DFT results

We ran LDA on the (1 0 0) facet of PuOs2Si2 (I4/mmm) (thickness t = 4.1 Å) (remark: doubtful) and found that its total magnetic moment per atom is 0.84 μB/atom.
We ran SG4 on the (1 1 0) facet of V3Mo2Rh (P4/mmm) (thickness t = 6.4 Å) (remark: doubtful: it includes the strain energy of another functional's geometry) and found that its specific surface energy is 2.95 J m-2.
We ran r2SCAN+D3(BJ)-ATM on a Pt dopant on a Rh site in KSrRhH6 (F-43m) (sublattice concentration 1/8) and found that its substitution energy E_sub is 0.72 eV.
We ran HISS on the (110) surface of half-Heusler VRuSb (F-43m) (10.6 Å film) and found that its calculated bandgap energy is 0.72 eV.